Crystal & Symmetry & Case & Functional & Remark & Result \\
\hline
β-Si$_{3}$N$_{4}$ & - & Sb incorporated on the N sublattice, N site surrounded by 3 Si atoms averaging 1.74 Å away, m$_{tot}$(q = 0) = 0 μB, m$_{tot}$(q = -1) = 1 μB & DFT-HSE06 & it has rearranged away from the named sites; one charge is never the lowest (negative U); the carrier changes its orbital on the way; such barriers missed their lab check, and real ones can be far lower & Marcus electron-capture barrier, q = 0 0.05 eV; ΔE$_{b}$ for h⁺ capture (Marcus), initial charge state -1 2.30 eV \\
reaction BCl$_{2}$(O$_{2}$CH)(g) → BCl$_{2}$(g) + O$_{2}$CH(g) & - & - & B2GP-PLYP-D3(BJ)//ωB97X-D3(BJ) & not checked against measurements & BDE(0 K) 5.70 eV \\
amorphous HfO$_{2}$ surface with an OH density of 6.7 nm⁻² & - & reaction [C5H13O2Si]* + Ru(EtCp)2 → EtCp* + [C5H13O2Si]Ru(EtCp)* (Ru(EtCp)2 = bis(ethylcyclopentadienyl)ruthenium) at a full inhibitor layer of trimethoxy(propyl)silane (bound by Si(nPr)(OMe)3 + H* → SiC5H13O2* + CH4O; 2.5 per nm²), A = 1.19 nm² per cell & rev-vdW-DF2//r2SCAN+rVV10 & not checked against measurements; from a constrained structure, not a true saddle; one patch of a glass that a learned potential made & energy of the transition state with respect to the separated reactants 4.51 eV; ΔE‡ (from the adsorbed state) 5.15 eV \\
bare Rh(111) & - & Cl atom (in Cl3Hf; bonded to Hf) of the adsorbed product of the step HfCl4 → HfCl3* + Cl*, coverage 1.01 per nm² & r2SCAN+rVV10 & the product may have lower forms & Cl–Hf bond length 2.33 Å; height z (z = 0 at the top heavy atom of the adsorbate-free surface) 3.9 Å \\
gaseous MgHCl & - & name: chlorohydridomagnesium & ωB97M-V//ωB97X-D3(BJ) & - & Mg 3s contribution to the orbital occupied by the extra electron at the optimized anion geometry 45 %; H 1s contribution to the orbital occupied by the extra electron at the optimized anion geometry 16 %; Cl 3p contribution to the orbital occupied by the extra electron at the optimized anion geometry 4 %; contribution from outside the free atoms' occupied shells to the extra electron's orbital in the optimised anion 34 %; rms radius of the anion orbital holding the extra electron after geometry relaxation 2.5 Å \\
WOF4 + AlCl3 → WOClF3 + AlCl2F (gas-phase ligand exchange) & - & - & ωB97X-D3(BJ) & - & entropy of reaction at 298 K and 1 bar 20.0 J/(mol K); ZPE contribution to the enthalpy of reaction -0.1 kJ/mol \\
cubic Pt-Al compound PtAl & P2$_{1}$3, no. 198 & freestanding 1.2-nm-diameter nanowire oriented along the [110] direction, periodic Al$_{27}$Pt$_{27}$ cell of 54 atoms, current parallel to the wire, at 300 K & DFT-r2SCAN & not checked against measurements & ballistic conductance G$_{b}$ 3.32 G₀; ballistic conductance normalised to cross-sectional area 0.227 ×10¹⁵ S/m²; per-area ballistic conductance ratio (G/A)/(G/A)_bulk 1.16; conductivity relative to bulk at the same constant relaxation time 0.432 \\
bare Mo(110) surface & - & HfCl4 adsorbed on a full inhibitor layer of 3-hexyne (bound by hexyne → C6H9* + ½ H2; 3.3 per nm²), less one molecule per cell,, A = 1.54 nm² per cell & rev-vdW-DF2//r2SCAN+rVV10 & not checked against measurements; it binds more strongly between the inhibitors & molecular E$_{ads}$, negative for exothermic adsorption -0.45 eV \\
an O vacancy holding one H in amorphous In-Zn oxide (In:Zn = 5:1) & - & charge -1, with H bonded to In at 1.82 Å, and 2.61 Å from the nearest O & DFT-r2SCAN & a learned potential made the glass; this method's wavenumbers just missed their lab check & highest hydrogen mode frequency, harmonic 1430 cm^-1; Bader charge of H -0.47 e \\
a free-standing (112) film of 4 cation layers cut from anatase (I41/amd) TiO2 & - & bare & r2SCAN+rVV10 & not checked against measurements & ECoN in cation layer 1 from the surface (mean of both sides) 4.2; ECoN in cation layer 2 from the surface (mean of both sides) 5.9 \\
bixbyite In$_{2}$O$_{3}$ & Ia-3, no. 206 & indium–oxygen divacancy, charge 0, spin 1/2, on the In site with 6 O at a mean 2.19 Å, about C1 symmetry, nucleus: In with 6 O at 2.13 to 2.24 Å, 4.74 Å from the atom with the most spin & r2SCAN on HSE06 geometries & this charge is never the stable one; the isotropic part lacks core polarization & ¹¹⁵In isotropic hyperfine constant -40.3 MHz; ¹¹⁵In dipolar hyperfine coupling T (A∥ = A$_{iso}$ + 2T) 2.24 MHz \\
amorphous phase of In-Ga-Zn-O with 2:1:1 cation stoichiometry & - & In atom (bonded to 6 O at 2.10 to 2.50 Å), non-defective cell, melt-quench realization 7 & r2SCAN with semicore states & such values missed their lab check, which had only other elements; a learned potential made the glass & indium-115 quadrupolar coupling C_Q 274 MHz \\
cubic indium antimonide (InSb) & F-43m, no. 216 & substitutional Ge on the In site at the (111) intrinsic stacking fault, charge state +1 & r2SCAN (VASP) & not checked against measurements; uncertain by about 0.005 eV from the potential step across the fault & dopant segregation energy at the site closest to the fault plane, taken from the side of the polar fault with the lower dopant energy, negative values meaning segregation is favored 0.013 eV; dopant segregation energy at the most favorable site near the fault, taken from the side of the polar fault with the lower dopant energy, negative values meaning segregation is favored 0.006 eV \\
HfO$_{2}$:Al (6.25 cat%) in the monoclinic P21/c phase with compensating V_O on 1.56% of sites & - & Hf$_{30}$Al$_{2}$O$_{63}$ SQS supercell, one configuration, matched to the polar phase's (111) plane at -2% biaxial strain, own lowest-energy orientation & HSE06 on r2SCAN+rVV10 geometries & not checked against measurements; the polar phase is strongly distorted; the monoclinic phase is strongly distorted & highest occupied level relative to that of the polar Pca2_1 film, aligned at the anions -0.08 eV; conduction band minimum relative to that of the polar Pca21 film (aligned at the anions) -0.08 eV \\
gaseous AuMe3(N2) & - & - & ωB97M-V//PBE0-D3(BJ) & - & spin multiplicity of the ground state 1 \\
amorphous In-Ga-Zn oxide (In:Ga:Zn = 2:2:1) & - & O atom (bonded to 2 Ga and 1 Zn at 1.80 to 1.96 Å), defect-free, quenched sample 2 & HSE06 on r2SCAN geometries & such values missed their lab check; a learned potential made the glass & ¹⁷O C_Q 5.77 MHz \\